Computed values

GaAl2As3 [P3m1]
functional: WC
E_f: -0.42 eV per atom